r²SCAN on HSE06 geometries gives a pair made of Sc on the Zr site and Ti on the Zr site in monoclinic zirconium(IV) oxide (charge 0, spin 1/2, about C1 symmetry, nucleus: Zr with 7 O at 2.04 to 2.26 Å, 2.18 Å from the atom with the most spin) (remark: a lower, rearranged state exists) an e²qQ/h (⁹¹Zr) of 12.4 MHz and a site spin magnetisation (Voronoi-cell integration) of -0.013 electrons.